Simulation summary

formula	symmetry	case	theory	remark	formation energy [eV per atom]
HfPdGe	P4/nmm	-	PBEsol	-	-0.36
SnReS$_4$	-	2D sheet	PBEsol	doubtful: it includes the strain energy of another functional's geometry	-0.25
HfTi$_3$Si$_4$	Pmmn	-	SCAN	doubtful: it includes the strain energy of another functional's geometry	-0.50
AgCu$_2$Sn	F$\bar{4}$3m	-	SevenNet-0 (machine-learned potential)	-	0.11